Tl2MgNpS4 (P2/m) was studied in r2SCAN+rVV10 shifted to the HSE06 gap, where its computed absorption onset energy minus bandgap equals 0.53 eV, its optical absorption edge at 10 μm⁻¹ (direct transitions only) equals 2.99 eV, its α at 589 nm (direct transitions only) equals 0.082 per μm and its ideal solar conversion efficiency of a 0.5 micron thick PV cell without phonon-assisted absorption equals 13.4 %.
Ba4YNp3O12 (C2/m) was studied in r2SCAN shifted to the HSE06 gap, where its computed absorption onset energy minus bandgap equals 0.11 eV, its optical absorption edge at 10 μm⁻¹ (direct transitions only) equals 2.57 eV, its α at 589 nm (direct transitions only) equals 0.00 per μm and its ideal solar conversion efficiency of a 0.5 micron thick PV cell without phonon-assisted absorption equals 11.1 %.
Within r2SCAN+rVV10 shifted to the HSE06 gap, SnGa6Te10 (C2, No. 5) is found to have a computed absorption onset energy minus bandgap of 0.29 eV, an optical absorption edge at 10 μm⁻¹ (direct transitions only) of 2.23 eV, an α at 589 nm (direct transitions only) of 8.5 per μm and an ideal solar conversion efficiency of a 0.5 micron thick PV cell without phonon-assisted absorption of 25.1 %.
Within r2SCAN+rVV10 shifted to the HSE06 gap, AuAgRbBr6 (P1, No. 1) is found to have a computed absorption onset energy minus bandgap of 0.35 eV, an optical absorption edge at 10 μm⁻¹ (direct transitions only) of 1.54 eV, an α at 589 nm (direct transitions only) of 15 per μm and an ideal solar conversion efficiency of a 0.5 micron thick PV cell without phonon-assisted absorption of 22.5 %.
Within r2SCAN shifted to the HSE06 gap, Pd3Ta2S8 (Pbam, No. 55) is found to have a computed absorption onset energy minus bandgap of 0.09 eV, an optical absorption edge at 10 μm⁻¹ (direct transitions only) of 1.92 eV, an α at 589 nm (direct transitions only) of 28 per μm and an ideal solar conversion efficiency of a 0.5 micron thick PV cell without phonon-assisted absorption of 27.7 %.
Na2PrErSe4 (P2/m) was studied in r2SCAN+rVV10 shifted to the HSE06 gap (remark: 4f levels left out), where its computed absorption onset energy minus bandgap equals 0.69 eV, its optical absorption edge at 10 μm⁻¹ (direct transitions only) equals 3.42 eV, its α at 589 nm (direct transitions only) equals 0.00 per μm and its ideal solar conversion efficiency of a 0.5 micron thick PV cell without phonon-assisted absorption equals 4.3 %.
MoO(PO4) (Pnma) was studied in r2SCAN+U shifted to the HSE06 gap, where its computed absorption onset energy minus bandgap equals 0.66 eV, its optical absorption edge at 10 μm⁻¹ (direct transitions only) equals 3.76 eV, its α at 589 nm (direct transitions only) equals 0.00 per μm and its ideal solar conversion efficiency of a 0.5 micron thick PV cell without phonon-assisted absorption equals 7.3 %.
Ca6Sb2AsP (P21/c, No. 14) was studied in r2SCAN+rVV10 shifted to the HSE06 gap, where its computed absorption onset energy minus bandgap equals 0.30 eV, its optical absorption edge at 10 μm⁻¹ (direct transitions only) equals 2.35 eV, its α at 589 nm (direct transitions only) equals 2.1 per μm and its ideal solar conversion efficiency of a 0.5 micron thick PV cell without phonon-assisted absorption equals 19.3 %.
Mo2MnMgN4 (P2/c, No. 13) was studied in r2SCAN shifted to the HSE06 gap, where its computed absorption onset energy minus bandgap equals 0.45 eV, its optical absorption edge at 10 μm⁻¹ (direct transitions only) equals 2.57 eV, its α at 589 nm (direct transitions only) equals 1.8 per μm and its ideal solar conversion efficiency of a 0.5 micron thick PV cell without phonon-assisted absorption equals 17.0 %.
Within r2SCAN+U+rVV10 shifted to the HSE06 gap, V3Cl8 (C2/m, No. 12) is found to have a computed absorption onset energy minus bandgap of 0.03 eV, an optical absorption edge at 10 μm⁻¹ (direct transitions only) of 1.10 eV, an α at 589 nm (direct transitions only) of 0.00 per μm and an ideal solar conversion efficiency of a 0.5 micron thick PV cell without phonon-assisted absorption of 22.7 %.
Within r2SCAN+rVV10 shifted to the HSE06 gap, Ca2Ba2Sb2S (I4/mmm, No. 139) is found to have a computed absorption onset energy minus bandgap of 0.02 eV, an optical absorption edge at 10 μm⁻¹ (direct transitions only) of 2.07 eV, an α at 589 nm (direct transitions only) of 10 per μm and an ideal solar conversion efficiency of a 0.5 micron thick PV cell without phonon-assisted absorption of 31.4 %.
Cs2GeCl4 (I4/mmm, No. 139) was studied in r2SCAN+rVV10 shifted to the HSE06 gap, where its computed absorption onset energy minus bandgap equals 0.00 eV, its optical absorption edge at 10 μm⁻¹ (direct transitions only) equals 2.24 eV, its α at 589 nm (direct transitions only) equals 0.00 per μm and its ideal solar conversion efficiency of a 0.5 micron thick PV cell without phonon-assisted absorption equals 19.9 %.
Within r2SCAN shifted to the HSE06 gap, TiCu4S4 (I-42m, No. 121) is found to have a computed absorption onset energy minus bandgap of 0.36 eV, an optical absorption edge at 10 μm⁻¹ (direct transitions only) of 2.78 eV, an α at 589 nm (direct transitions only) of 0.00 per μm and an ideal solar conversion efficiency of a 0.5 micron thick PV cell without phonon-assisted absorption of 6.8 %.
V2TiLiO6 (P1, No. 1) was studied in r2SCAN+U shifted to the HSE06 gap, where its computed absorption onset energy minus bandgap equals 0.10 eV, its optical absorption edge at 10 μm⁻¹ (direct transitions only) equals 2.35 eV, its α at 589 nm (direct transitions only) equals 0.00 per μm and its ideal solar conversion efficiency of a 0.5 micron thick PV cell without phonon-assisted absorption equals 16.0 %.
TaRb3Te2S2 (Fmm2, No. 42) was studied in r2SCAN+rVV10 shifted to the HSE06 gap, where its computed absorption onset energy minus bandgap equals 0.02 eV, its optical absorption edge at 10 μm⁻¹ (direct transitions only) equals 2.98 eV, its α at 589 nm (direct transitions only) equals 0.00 per μm and its ideal solar conversion efficiency of a 0.5 micron thick PV cell without phonon-assisted absorption equals 11.5 %.
CrCaCs2I6 (C2/m, No. 12) was studied in r2SCAN+U+rVV10 shifted to the HSE06 gap, where its computed absorption onset energy minus bandgap equals 0.10 eV, its optical absorption edge at 10 μm⁻¹ (direct transitions only) equals 5.14 eV, its α at 589 nm (direct transitions only) equals 0.00 per μm and its ideal solar conversion efficiency of a 0.5 micron thick PV cell without phonon-assisted absorption equals 7.5 %.
Within r2SCAN+rVV10 shifted to the HSE06 gap, PaTl2Sb2S6 (C2/m, No. 12) is found to have a computed absorption onset energy minus bandgap of 0.17 eV, an optical absorption edge at 10 μm⁻¹ (direct transitions only) of 3.44 eV, an α at 589 nm (direct transitions only) of 2.8 per μm and an ideal solar conversion efficiency of a 0.5 micron thick PV cell without phonon-assisted absorption of 20.0 %.
Within r2SCAN+rVV10 shifted to the HSE06 gap, ordered BaTe0.2S0.8 (C2/m, No. 12) is found to have a computed absorption onset energy minus bandgap of 0.26 eV, an optical absorption edge at 10 μm⁻¹ (direct transitions only) of 3.26 eV, an α at 589 nm (direct transitions only) of 0.00 per μm and an ideal solar conversion efficiency of a 0.5 micron thick PV cell without phonon-assisted absorption of 7.1 %.
Within r2SCAN+U shifted to the HSE06 gap, Sr2HoMoO6 (P21/c) (remark: 4f levels left out) is found to have a computed absorption onset energy minus bandgap of 0.40 eV, an optical absorption edge at 10 μm⁻¹ (direct transitions only) of 1.86 eV, an α at 589 nm (direct transitions only) of 6.0 per μm and an ideal solar conversion efficiency of a 0.5 micron thick PV cell without phonon-assisted absorption of 14.5 %.
Within r2SCAN+rVV10 shifted to the HSE06 gap, ordered Ta0.5Nb0.5Se2 (P-6m2, No. 187) is found to have a computed absorption onset energy minus bandgap of 0.12 eV, an optical absorption edge at 10 μm⁻¹ (direct transitions only) of 0.71 eV, an α at 589 nm (direct transitions only) of 10 per μm and an ideal solar conversion efficiency of a 0.5 micron thick PV cell without phonon-assisted absorption of 11.0 %.
NaCd2Zn2P3 (R-3m) was studied in r2SCAN shifted to the HSE06 gap, where its computed absorption onset energy minus bandgap equals 0.08 eV, its optical absorption edge at 10 μm⁻¹ (direct transitions only) equals 2.41 eV, its α at 589 nm (direct transitions only) equals 4.0 per μm and its ideal solar conversion efficiency of a 0.5 micron thick PV cell without phonon-assisted absorption equals 27.9 %.
Within r2SCAN shifted to the HSE06 gap, VBa2N3 (Cmcm, No. 63) is found to have a computed absorption onset energy minus bandgap of 0.36 eV, an optical absorption edge at 10 μm⁻¹ (direct transitions only) of 2.82 eV, an α at 589 nm (direct transitions only) of 0.27 per μm and an ideal solar conversion efficiency of a 0.5 micron thick PV cell without phonon-assisted absorption of 16.7 %.
MgCePN (R-3m, No. 166) was studied in r2SCAN shifted to the HSE06 gap, where its computed absorption onset energy minus bandgap equals 0.18 eV, its optical absorption edge at 10 μm⁻¹ (direct transitions only) equals 2.10 eV, its α at 589 nm (direct transitions only) equals 10 per μm and its ideal solar conversion efficiency of a 0.5 micron thick PV cell without phonon-assisted absorption equals 23.0 %.
Hg3Rb4Cl10 (I4/mmm, No. 139) was studied in r2SCAN+rVV10 shifted to the HSE06 gap, where its computed absorption onset energy minus bandgap equals 1.59 eV, its optical absorption edge at 10 μm⁻¹ (direct transitions only) equals 3.83 eV, its α at 589 nm (direct transitions only) equals 0.00 per μm and its ideal solar conversion efficiency of a 0.5 micron thick PV cell without phonon-assisted absorption equals 2.8 %.